{"formula": "rhombohedral CoNi3GeSi3", "sg": "R3", "case": "substitutional Sn impurity at the Ge site (Sn_Ge), 1 out of 4", "xc": "r²SCAN+rVV10", "electronic density of states near the Fermi level (within about 0.4 eV) [states/eV per atom]": 0.328}
{"formula": "Hf2Ti2C3N", "sg": "R-3m", "case": "(11-20) surface, 6.3 Å film", "xc": "r²SCAN", "computed bandgap energy [eV]": 0.00}
{"formula": "monoclinic Ba3Sr3BiSb2Cl3", "sg": "Cm", "xc": "LAK", "remark": "doubtful: it includes the strain energy of another functional's geometry", "enthalpy of formation [eV atom⁻¹]": -1.74}
{"formula": "trigonal Zr6CN2", "sg": "P-31m", "xc": "r²SCAN", "average volume per atom [Å³/atom]": 16.7}
{"formula": "orthorhombic Nb-W-Ru-Co compound NbWRuCo5", "sg": "Pmm2", "case": "neutral W-on-Nb antisite defect (W_Nb), supercell size: 32 atoms", "xc": "r²SCAN+SOC", "electronic density of states near the Fermi level (within about 0.4 eV) [states/eV per atom]": 0.789}
{"formula": "rhombohedral iridium nickel silicide (IrNi3Si4)", "sg": "R3", "case": "neutral Ni vacancy (V_Ni), supercell size: 32 atoms", "xc": "r²SCAN", "mean outward displacement of first-shell atoms from the defect site [angstrom]": -0.040, "maximum host-atom displacement [angstrom]": 0.126}
{"formula": "orthorhombic Mn2PAs", "sg": "Pmn21", "xc": "HSE06", "total magnetic moment per atom [μB/atom]": 1.31}
{"formula": "tetragonal Ca-Ru-Sn compound CaRu4Sn6", "sg": "I-42m", "xc": "LDA", "remark": "doubtful: it includes the strain energy of another functional's geometry", "enthalpy of formation [eV atom⁻¹]": -0.24}